Simulation summary

According to RPBE//rev-vdW-DF2, the formation of MoO2(NH2)Br* and HBr* from MoO2(HBr)(NH2)Br* on the Mo/N-terminated (001) facet of β-phase Mo2N (remark: the barrier may be far too high, as the path may not begin at the reactant's lowest pose; no saddle, as the path falls straight to the products) has an Ea along the proposed path (from the adsorbed reactant) of 2.96 eV.